Within r²SCAN, Cu3Ni (space group P6_3/mmc) is found to have a near-Fermi-level density of states (DOS, window half-width ≈ 0.2 eV) of 0.457 states/eV per atom. Sr2GaSiAs (space group P21/m) was studied in SOGGA11, where its E_form equals -0.7 eV/atom. Within SCAN, Ag2CaSiS4 (space group Pmn2_1) is found to have a photon energy at which the absorption coefficient reaches 10 μm⁻¹ of 3.470 eV, a reflectivity R(λ = 589 nm) of 18.59 %, a refractive index n (λ = 589 nm) of 2.516, a k (589 nm) of 0.000, a refractive index n (λ = 193 nm) of 2.078 and a k (193 nm) of 1.388. Ti2CoAl5 (space group C2/m) was studied in HISS, where its bulk modulus equals 122 GPa. When unstrained SiC (19H, P3m1) is measured, a = 3.08, c = 47.85 Å. When unstrained SiC (moissanite (hexagonal), P63mc) is measured, the density is 3.2 g/cm³. Within HSE06, 21H-SiC (space group P3m1) (-1% biaxial strain in the (0001) plane) is found to have a length of lattice vector a of 3.043 Å, a lattice parameter c of 52.88 Å, a ρ_calc of 3.297 g/cc, a mean nearest-neighbor separation of 1.868 Å, a minimum distance from C to its nearest neighbors of 1.867 Å and a d_max from C to its first coordination shell of 1.887 Å. Within SevenNet-l3i5 (machine-learned potential), Ti5Mo4Fe (space group P4/mmm) is found to have a second-order elastic constant C44 of 45.68 GPa, a Poisson's ratio (Hill) of 0.390, an aggregate compressional wave velocity VP of 6.048 km s⁻¹, a polycrystalline shear wave velocity of 2.566 km s⁻¹ and a Debye temperature from elastic constants of 348.0 K. Within HSE06, Zr3W2 (space group I4/mmm) (+1.6% uniaxial strain parallel to [001]) is found to have a near-Fermi-level density of states (DOS, window half-width ≈ 0.2 eV) of 0.858 states/eV per atom, a strain energy of 1.032 meV atom⁻¹ and a uniaxial stress (tension positive) of 1.277 GPa. Within HSE06, YAgAl (space group P-62m) (remark: without LO-TO splitting) is found to have a top zone-centre optical mode of 257 cm⁻¹. Nb3HfO8 (space group Pmmm) (cell parameters taken from Nb3VO8) was studied in rSCAN, where its near-Fermi-level density of states (DOS, window half-width ≈ 0.4 eV) equals 0.431 states/eV per atom. Na4SO5 (space group I4) was studied in mBJ, where its computed band gap equals 5.2 eV. Within HSE06, SrScAgTe3 (space group Cmcm) (remark: doubtful: it includes the strain energy of another functional's geometry) is found to have a ΔE (vs. P21/m phase) of 32.82 meV atom⁻¹. Ga5Al3Se7S (space group P3m1) (under 1.5 GPa) was studied in MACE-MPA-0+D3(BJ) (machine-learned potential), where its atomic volume equals 24 Å³ per atom.